DFT results

Compound & Case & Theory & Remark & Result \\
\hline
amorphous SiO$_2$ (4.1 OH/nm²) & etch step (*O)3Si(OH) + HF(g) → (*O)3SiF + H2O(g) (HF replacing OH), at a site where one Si atom starts bonded to O at 1.60, O at 1.63, O at 1.64, O at 1.64 Å, 1.45 nm² cell & RPBE//r²SCAN+rVV10 & not checked against measurements; one patch of a glass that a learned potential made; one site of one small amorphous model; the surface is metastable, as it has a lower form & adsorption energy before reaction (negative if bound) -0.27 eV \\
hydroxylated α-Al2O3(0001), with 15.3 bridging OH per nm² & reaction O-H* + Ir(acac)3 → O-Ir(acac)2* + Hacac (first ligand exchange), 1.37 nm² cell & r²SCAN+rVV10 & not checked against measurements; a bond of the adsorbed molecule has already changed; a structure isn't fully relaxed & adsorption energy before reaction (negative if bound) -0.99 eV \\
clean In$_2$O$_3$(111), bixbyite (D5_3) structure & ligand transfer O* + MoF6 → O-MoF5* + F*, which hands F to a top In atom (originally bonded to 5 O), 1.78 nm² cell & HSE06-D3(BJ)//r²SCAN+rVV10 & not checked against measurements & adsorption energy before reaction (negative if bound) -1.84 eV \\
(2×1)-reconstructed Si(100) surface with each dimer atom capped by a single Cl & etch step (*Si)2(*SiCl)Si• + Cl2(g) → (*Si)2(*SiCl)SiCl + Cl(g) (the dangling bond taking Cl from Cl2), 1.18 nm² cell & HSE06-D3(BJ)//r²SCAN+rVV10 with a ωB97M-V cluster correction & not checked against measurements; without the halogen atom's spin-orbit coupling & adsorption energy before reaction (negative if bound) -0.27 eV; reaction energy (from the separated reactants to the separated products) -1.72 eV \\
LiF(100) slab & ligand transfer F* + SiHCl3 → Cl* + SiHFCl2, which hands Cl to a top Li atom (originally bonded to 5 F), 1.18 nm² cell & ωB97M-V//r²SCAN+rVV10 & not checked against measurements & adsorption energy before reaction (negative if bound) -0.38 eV; reaction energy (from the separated reactants to the separated products) -0.24 eV; reaction energy (from the separated reactants to the adsorbed products, before desorption) -0.66 eV; desorption energy of the gaseous product 0.42 eV \\
(111) surface of germanium with every outermost atom terminated by a single hydrogen atom & etch step F2(g) → F (on a further Ge) + F (on a further Ge), with the surface's Ge-H parted, and Ge-H and H-F formed (the first reaction of F2 near the Ge-Ge back bond of (*Ge)GeF3; once the site has reacted with 2 HF), 1.25 nm² cell & RPBE//r²SCAN+rVV10 & not checked against measurements & adsorption energy before reaction (negative if bound) 0.02 eV; reaction energy (from the separated reactants to the product) -4.23 eV \\
hydroxylated (110) face of rutile SnO$_2$ with 4.7 terminal OH and 4.7 bridging OH per nm² & reaction O-H* + SiH3(NiPr2) → O-SiH3* + HNiPr2 (first ligand exchange), 1.29 nm² cell & RPBE//r²SCAN+rVV10 & not checked against measurements; sensitive to the slab's thickness & adsorption energy before reaction (negative if bound) 0.43 eV \\
β-Si$_3$N$_4$(0001) slab capped with 6.0 NH$_2$/nm² and 6.0 NH/nm² & etch step (*N)SnF3 + HF(g) → *NH + SnF4(g) (HF breaking the last Sn-N back bond; once the site has reacted with 2 HF; Sn in place of the reacting Si atom; the site also has a dative bond to *NH; the site also has a dative bond to *NH2), 1.50 nm² cell & RPBE//r²SCAN+rVV10 & not checked against measurements & adsorption energy before reaction (negative if bound) -0.56 eV \\
bare monoclinic HfO$_2$($\bar{1}$11) & reaction MeOH → OMe* + H* (dissociative adsorption), 1.31 nm² cell & r²SCAN+rVV10 & not checked against measurements & adsorption energy before reaction (negative if bound) -1.58 eV; reaction energy (from the separated reactants to the product) -1.63 eV \\
clean GaN(0001)-2×2 with Ga adatoms & reaction NH2N(CH3)2(g) → NH2* + N(CH3)2* (dissociative adsorption; NH2 goes to the Ga rest atom and N(CH3)2 to the Ga adatom) at an adatom and the nearest rest atom (bare Ga and bare Ga), 1.05 nm² cell & rev-vdW-DF2//r²SCAN+rVV10 & not checked against measurements & adsorption energy before reaction (negative if bound) -1.38 eV; reaction energy (from the separated reactants to the product) -3.15 eV \\
clean (110) face of InAs & reaction Bi(CH3)3(g) → Bi(CH3)2* + CH3* (dissociative adsorption; Bi(CH3)2 goes to the As atom and CH3 to the In atom) at two bonded surface atoms (bare In and bare As), 1.57 nm² cell & HSE06-D3(BJ)//r²SCAN+rVV10 & not checked against measurements & adsorption energy before reaction (negative if bound) -1.10 eV; reaction energy (from the separated reactants to the product) -1.55 eV \\
otherwise H-covered AlN(0001) & reaction GaCl(g) + NH2* → NH(GaHCl)* (insertion in a surface bond) at a surface Al atom, H on three top atoms in four, a neighbouring Al bears H, 1.00 nm² cell & HSE06-D3(BJ)//r²SCAN+rVV10 & not checked against measurements; the surface rearranged as it relaxed & adsorption energy before reaction (negative if bound) -2.46 eV \\
hydroxylated ZrO$_2$(001) of the monoclinic phase, with 7.5 bridging OH groups per nm² & reaction O-Zr(C5H5)(NMe2)2* + H2O → O-Zr(C5H5)(NMe2)(OH)* + HNMe2 (co-reactant's ligand exchange; following O-H* + ZrCp(NMe2)3 → O-Zr(C5H5)(NMe2)2* + HNMe2; the grafted Zr is bonded to two O and one OH of the surface), 1.07 nm² cell & HSE06-D3(BJ)//r²SCAN+rVV10 & not checked against measurements & adsorption energy before reaction (negative if bound) -0.84 eV; reaction energy (from the separated reactants to the separated products) -0.38 eV; reaction energy (from the separated reactants to the separated products, at the best site found) -1.20 eV; reaction energy (from the separated reactants to the adsorbed products, before desorption) -1.22 eV; desorption energy of the gaseous product 0.84 eV \\
H-terminated Si$_{0.5}$Ge$_{0.5}$(100)-(2×1) with one H per dimer atom & reaction Si-H* + Si2Cl6 → Si-Si(SiCl3)Cl2* + HCl (ligand exchange on a hydrogen-ended surface; SiCl3 = trichlorosilyl), 1.22 nm² cell & HSE06-D3(BJ)//r²SCAN+rVV10 & not checked against measurements; one random arrangement of the alloy & adsorption energy before reaction (negative if bound) -0.72 eV; reaction energy (from the separated reactants to the separated products) 0.00 eV; reaction energy (from the separated reactants to the separated products, at the best site found) -0.10 eV; reaction energy (from the separated reactants to the adsorbed products, before desorption) -0.05 eV; desorption energy of the gaseous product 0.05 eV \\
otherwise H-terminated Ge(001)-(2×1) & reaction GeCl4(g) → GeCl3* + Cl* (dissociative adsorption; GeCl3 goes to the Ge atom and Cl to the Sn atom) at the two atoms of one dimer (bare Ge and bare Sn), 2.56 nm² cell & rev-vdW-DF2//r²SCAN+rVV10 & not checked against measurements & adsorption energy before reaction (negative if bound) -0.43 eV; reaction energy (from the separated reactants to the product, at the best site found) -2.04 eV \\
bare monoclinic WO$_3$(001) & reaction NH3 → NH2* + H* (dissociative adsorption), 1.08 nm² cell & HSE06-D3(BJ)//r²SCAN+rVV10 & not checked against measurements & adsorption energy before reaction (negative if bound) -1.39 eV; reaction energy (from the separated reactants to the product) 0.73 eV; reaction energy (from the separated reactants to the product, at the best site found) 0.33 eV \\